First-principles data

formula; space group; functional; result
SrCdF4; I41/a; DFT-r2SCAN; cell volume per atom 14.6 Å³/atom
TiP4; C2/c; DFT-r2SCAN; "Ti 3d partial density of states at the Fermi level per eV per Ti atom 1.20; P 3p partial density of states at the Fermi level per eV per P atom 0.10"
AcSAt; R-3m; r²SCAN+rVV10 shifted to the HSE06 gap; "direct optical absorption onset E_onset at 1 μm⁻¹ 4.14 eV; calculated E_onset − Eg 0.53 eV; direct optical absorption onset E_onset at 10 μm⁻¹ 4.29 eV; direct-transition absorption coefficient α(589 nm) 0.00 per μm; ideal solar cell efficiency η (thickness L = 0.5 μm, direct absorption) 0.0 %"
Sc2MgPd4Ga; P4/mmm; DFT-r2SCAN; "spectral reflectance R(λ) at 450 nm 34 %; spectral reflectance R(λ) at 550 nm 41 %; spectral reflectance R(λ) at 633 nm 47 %; spectral reflectance R(λ) at 650 nm 51 %"
CaPd4; I4/m; DFT-r2SCAN; "shear modulus 40.8 GPa; tensile modulus 110 GPa; Poisson's ratio 0.35; crystal density 9.27 g/cm³; bulk modulus 118 GPa; universal anisotropic index 1.1"
HfZrCO; R3m; DFT-r2SCAN; bulk modulus K 214 GPa
spinel FeRh2S4; -; DFT-r2SCAN; crystal density 5.35 g/cm³
ScPdAuSn; F-43m; DFT-r2SCAN; "average Bader volume of Sc 10.8 Å3; average Bader volume of Pd 20.5 Å3; average Bader volume of Au 23.1 Å3; average Bader volume of Sn 19.4 Å3"
NaTlCdCl4; P21/m; r²SCAN+rVV10; "per-atom electron population of the occupied Tl(6s) states 2.0; centroid of the occupied Tl 6s PDOS (E_VBM = 0) -2.87 eV; per-atom electron population of the occupied Tl(6p) states 0.7; per-atom electron population of the occupied Cd(4d) states 10; centroid of the occupied Cd 4d PDOS (E_VBM = 0) -6.97 eV; per-atom electron population of the occupied Cl(3p) states 5.6"
Zr7Ir2Te2; Imm2; DFT-r2SCAN; ρ × λ (worst axis) 44.0 ×10⁻¹⁶ Ω m²
LaScMn2Si2C; Cm; DFT-r2SCAN; "average Bader volume of La 20.4 Å3; average Bader volume of Sc 11.9 Å3; average Bader volume of Mn 13.1 Å3; average Bader volume of Si 22.0 Å3; average Bader volume of C 15.0 Å3"
La3Fe4CmO12; Pm; r²SCAN+U; "formation energy relative to the convex hull 3 meV per atom; crystal density 7.38 g/cm³; net magnetic moment 7 μB per formula unit; formation energy E_f calculated with spin–orbit coupling (SOC) -2.808 eV per atom"
Y3PtZn3Ge2; P-62m; DFT-r2SCAN; "Y 4d partial density of states at the Fermi level per eV per Y atom 0.60; Pt 5d partial density of states at the Fermi level per eV per Pt atom 0.13; Zn 3d partial density of states at the Fermi level per eV per Zn atom 0.010; Ge 4s partial density of states at the Fermi level per eV per Ge atom 0.005; Ge 4p partial density of states at the Fermi level per eV per Ge atom 0.19"
Li3HfV2S6; C2/m; r²SCAN shifted to the HSE06 gap; "calculated E_onset − Eg 0.03 eV; direct optical absorption onset E_onset at 10 μm⁻¹ 1.38 eV; direct-transition absorption coefficient α(589 nm) 0.00 per μm; ideal solar cell efficiency η (thickness L = 0.5 μm, direct absorption) 26.5 %"
MnCr2SbO8; Cmmm; r²SCAN+U; "width of the energy range where the principal components of Re ε differ in sign 0.00 eV; interband ε2 averaged over 800–2500 nm 3.1"
Y2Co3Ge; P63/mmc; DFT-r2SCAN; "Y 4d partial density of states at the Fermi level per eV per Y atom 0.46; Co 3d partial density of states at the Fermi level per eV per Co atom 0.44; Ge 4s partial density of states at the Fermi level per eV per Ge atom 0.021; Ge 4p partial density of states at the Fermi level per eV per Ge atom 0.20"